Computed values

4H-SiC, (N_C–H_i) defect complex, on the quasi-cubic site of C, net spin 1 μB at charge +1 and 0 μB at charge 0 by DD-r2SCAN (remark: one charge is never the lowest (negative U); such values missed their lab check) → full width at half maximum of the emission band at 0 K for electron capture at charge +1 0.59 eV
monoclinic HfO2, point defect As_O, on the O site with 4 Hf neighbours at a mean 2.20 Å, net spin 1 μB at charge +4 and 0 μB at charge +3 by HSE06 (remark: it has rearranged away from the named sites; one charge is never the lowest (negative U); an unsure charge correction; such values missed their lab check) → full width at half maximum of the emission band at 0 K for electron capture at charge +4 0.49 eV
β-Si3N4, point defect As_Si, net spin 0 μB at charge +1 and 1 μB at charge 0 by r2SCAN (remark: one charge is never the lowest (negative U); such values missed their lab check) → full width at half maximum of the emission band at 0 K for electron capture at charge +1 0.58 eV, FWHM at 0 K of the luminescence from hole capture by a centre of charge 0 0.68 eV
diamond cubic Si [Fd-3m], point defect Ag_Si, net spin 2 μB at charge +1 and 1 μB at charge 0 by r2SCAN (remark: the spin is unsure; such values missed their lab check) → full width at half maximum of the emission band at 0 K for electron capture at charge +1 0.05 eV
zinc-blende SiGe [F-43m], (B_Ge–V_Si) defect complex, an ordered alloy, net spin 2 μB at charge -1 and 1 μB at charge -2 by HSE06 (remark: the spin is unsure; the pair isn't bound at some charges; such values missed their lab check) → FWHM at 0 K of the luminescence from hole capture by a centre of charge -2 0.11 eV
alpha-quartz SiO2 [P3221], point defect F_O, net spin 1 μB at charge 0 and 0 μB at charge -1, in a metastable form at charge -1 by HISS (remark: one charge is never the lowest (negative U); such values missed their lab check) → FWHM at 0 K of the luminescence from hole capture by a centre of charge -1 0.71 eV
diamond-cubic Ge [Fd-3m], point defect C_i, net spin 1 μB at charge +1 and 0 μB at charge 0 by DD-r2SCAN (remark: the spin is unsure; such values missed their lab check) → full width at half maximum of the emission band at 0 K for electron capture at charge +1 0.07 eV
beta-Ga2O3, point defect As_O, on the O site with 3 Ga neighbours at a mean 1.91 Å, net spin 0 μB at charge +1 and 1 μB at charge 0, in a metastable form at charge +1 by HSE06 (remark: a lower electronic state was found; one charge is never the lowest (negative U); one vibration describes it poorly; the host also self-traps holes; such values missed their lab check) → FWHM at 0 K of the luminescence from hole capture by a centre of charge 0 0.40 eV
alpha-Al2O3 [R-3c], point defect Pd_Al, net spin 2 μB at charge -1 and 1 μB at charge -2 by HISS (remark: such values missed their lab check) → FWHM at 0 K of the luminescence from hole capture by a centre of charge -2 0.68 eV
wurtzite AlN, point defect Si_N, net spin 1 μB at charge 0 and 0 μB at charge -1 by HISS (remark: such values missed their lab check) → full width at half maximum of the emission band at 0 K for electron capture at charge 0 0.53 eV, FWHM at 0 K of the luminescence from hole capture by a centre of charge -1 0.52 eV
wurtzite GaN [P63mc], (Li_Ga–V_N) defect complex, net spin 0 μB at charge +1 and 1 μB at charge 0 by HSE06 (remark: one charge is never the lowest (negative U); such values missed their lab check) → full width at half maximum of the emission band at 0 K for electron capture at charge +1 0.42 eV
cubic In2O3, point defect Bi_In, on the In site with 6 O neighbours at a mean 2.19 Å, net spin 1 μB at charge +1 and 0 μB at charge 0 by DD-r2SCAN (remark: the host also self-traps holes; such values missed their lab check) → FWHM at 0 K of the luminescence from hole capture by a centre of charge 0 0.48 eV
m-ZrO2, point defect Si_Zr, net spin 0 μB at charge 0 and 1 μB at charge -1, in a metastable form at charge -1 by HISS (remark: the host also self-traps holes; such values missed their lab check) → FWHM at 0 K of the luminescence from hole capture by a centre of charge -1 0.56 eV
hafnium zirconium oxide (HfZrO4) [Pc], point defect V_O, on the O site with 2 Hf + 2 Zr neighbours at a mean 2.19 Å, net spin 1 μB at charge +1 and 0 μB at charge 0, in a metastable form at charge +1 by DD-r2SCAN (remark: such values missed their lab check) → full width at half maximum of the emission band at 0 K for electron capture at charge +1 0.48 eV
zinc-blende GaAs, point defect P_Ga, net spin 1 μB at charge +1 and 0 μB at charge 0, in a metastable form at charge 0 by HISS (remark: the same atoms are lower as another defect; such values missed their lab check) → full width at half maximum of the emission band at 0 K for electron capture at charge +1 0.12 eV, FWHM at 0 K of the luminescence from hole capture by a centre of charge 0 0.13 eV